Calculated properties

With PBE, we obtain for the (11-20) surface of nickeline (NiAs) in P63/mmc (7.3 Å film) a density of states N(E) averaged over approximately EF ± 0.4 eV of 0.629 states/eV per atom. With SCAN, we obtain for substitutional Cd in fcc Al (3.7% Cd substitution) (remark: doubtful: the k-mesh, or the interpolation on it, may be too coarse) a density of states N(E) averaged over approximately EF ± 0.4 eV of 0.384 states/eV per atom. Calculations on a neutral Ba vacancy (next to 6 Bi, 9 Pd and 3 Sb) in BaPd2SbBi in Pmm2 (30-atom cell) with PBE yield a density of states N(E) averaged over approximately EF ± 0.4 eV of 0.550 states/eV per atom. With LDA, we obtain for hexagonal Y2Sc2Si3 in #187 a density of states N(E) averaged over approximately EF ± 0.4 eV of 0.572 states/eV per atom. Calculations on Sn substituting for Bi in BiRuO3 in R3c (1 in 6) with PBE (remark: doubtful) yield a density of states N(E) averaged over approximately EF ± 0.4 eV of 0.585 states/eV per atom. With BLYP, we obtain for monoclinic ordered ZrMo1.5W0.5N3 in #8 a density of states N(E) averaged over approximately EF ± 0.4 eV of 0.311 states/eV per atom. Calculations on a neutral Al vacancy in PdAl2 in Fm-3m (48-atom cell) with r2SCAN yield a density of states N(E) averaged over approximately EF ± 0.4 eV of 0.348 states/eV per atom. Calculations on substitutional O on the N site (site 1 of 4) in trigonal Ti3Mo3C2N4 in #156 (25% O substitution) with r2SCAN yield a density of states N(E) averaged over approximately EF ± 0.4 eV of 0.491 states/eV per atom. With PBE, we obtain for the neutral H interstitial in rhombohedral TiVCN in #160 (supercell of 28 atoms) a density of states N(E) averaged over approximately EF ± 0.4 eV of 0.434 states/eV per atom. With PBE, we obtain for Si2CGe in P3m1 a density of states N(E) averaged over approximately EF ± 0.4 eV of 0.195 states/eV per atom. With LDA, we obtain for a neutral O vacancy defect (site 2 of 4) in monoclinic NbTi3O8 in #10 (supercell of 24 atoms) (remark: doubtful) a density of states N(E) averaged over approximately EF ± 0.4 eV of 0.392 states/eV per atom. Calculations on a neutral Co vacancy defect (site 2 of 2) in monoclinic RuCoNi2Ge4 in #6 (supercell of 32 atoms) with r2SCAN yield a density of states N(E) averaged over approximately EF ± 0.4 eV of 0.335 states/eV per atom, an electron spin polarization in an energy window around EF of -8.67 %, a net spin magnetisation per cell of 1.179 μ_B and a largest atomic spin magnetic moment of 0.885 μ_B. Calculations on substitutional Ta on the Hf site in trigonal LiYHfZr in #156 (25% Ta substitution) with PBEsol yield a density of states N(E) averaged over approximately EF ± 0.4 eV of 1.055 states/eV per atom. Calculations on W2Nb2Se3STe4 in P3m1 with optB88-vdW (remark: doubtful: the average over energy may be far from the value at the Fermi level itself, and can even change the other way) yield a density of states N(E) averaged over approximately EF ± 0.4 eV of 0.460 states/eV per atom. Calculations on a neutral Ta-on-Nb antisite defect in orthorhombic ordered Ta0.5Nb0.5As0.5P0.5 in #44 (supercell of 36 atoms) with rev-vdW-DF2 yield a density of states N(E) averaged over approximately EF ± 0.4 eV of 0.230 states/eV per atom. Calculations on cubic La3In in #225 with PBE yield a density of states N(E) averaged over approximately EF ± 0.4 eV of 1.686 states/eV per atom. With PBEsol, we obtain for the neutral H interstitial in C15 SrPd2 (supercell of 24 atoms) a density of states N(E) averaged over approximately EF ± 0.4 eV of 0.450 states/eV per atom. Calculations on Ta3Al5 in Pmmm with rSCAN yield a density of states N(E) averaged over approximately EF ± 0.4 eV of 0.451 states/eV per atom. With PBE, we obtain for orthorhombic TiTaW2 in #47 a density of states N(E) averaged over approximately EF ± 0.4 eV of 1.042 states/eV per atom. Calculations on a neutral Ta vacancy defect in orthorhombic ZrTa2Si6 in #21 (supercell of 36 atoms) with vdW-DF yield a density of states N(E) averaged over approximately EF ± 0.4 eV of 0.300 states/eV per atom. Calculations on substitutional Al on the Ti site in 1T-TiSe2 (1 out of 9) with r2SCAN+rVV10 yield a density of states N(E) averaged over approximately EF ± 0.4 eV of 0.205 states/eV per atom. With r2SCAN+rVV10, we obtain for substitutional Au on the Pt site in CaF2-type PtGa2 (1 out of 8) (remark: doubtful) a density of states N(E) averaged over approximately EF ± 0.4 eV of 0.404 states/eV per atom. With r2SCAN, we obtain for orthorhombic CoNiGeSi in #31 a density of states N(E) averaged over approximately EF ± 0.4 eV of 0.336 states/eV per atom. With PBE, we obtain for substitutional As on the N site (site 1 of 2) in tetragonal Hf4CN2 in #119 (1 out of 10) a density of states N(E) averaged over approximately EF ± 0.4 eV of 0.474 states/eV per atom. Calculations on orthorhombic Ta2Nb2CN3 in #35 with PBE yield a density of states N(E) averaged over approximately EF ± 0.4 eV of 0.354 states/eV per atom and an E_mix (ref. TaNbN2 and TaNbC2, both Pmm2) of -26.40 meV/atom. With PBE, we obtain for a neutral Co vacancy in Co2CrSi in Fm-3m (32-atom cell) a density of states N(E) averaged over approximately EF ± 0.4 eV of 0.651 states/eV per atom, an electron spin polarization in an energy window around EF of 82.28 %, a net spin magnetisation per cell of 29 μ_B and a largest atomic spin magnetic moment of 2.073 μ_B. Calculations on substitutional H on the C site in trigonal Zr4Al2CN in #164 (1 out of 4) with PBEsol yield a density of states N(E) averaged over approximately EF ± 0.4 eV of 0.465 states/eV per atom. Calculations on Ga substituting for Sn in SnGe7 in Pmm2 (1 in 4) with GFN1-xTB (tight binding) yield a density of states N(E) averaged over approximately EF ± 0.4 eV of 0.127 states/eV per atom. Calculations on Al substituting for Sn (12-fold site) in Ca3Rh4Sn13 in Pm-3n (1 in 26) with PBEsol yield a density of states N(E) averaged over approximately EF ± 0.4 eV of 0.401 states/eV per atom. Calculations on a neutral Ni vacancy in Fe4Co3Ni in I4/mmm (32-atom cell) with PBE yield a density of states N(E) averaged over approximately EF ± 0.4 eV of 0.831 states/eV per atom, an electron spin polarization in an energy window around EF of -63.19 %, a net spin magnetisation per cell of 67.76 μ_B and a largest atomic spin magnetic moment of 2.828 μ_B. With PBE, we obtain for substitutional Bi on the Si site in hexagonal SrAlSi in #187 (1 out of 8) a density of states N(E) averaged over approximately EF ± 0.4 eV of 0.399 states/eV per atom. Calculations on As substituting for S (site 2 of 4) in NbMoS4 in P-3m1 (12.5% As) with PBE yield a density of states N(E) averaged over approximately EF ± 0.4 eV of 0.370 states/eV per atom.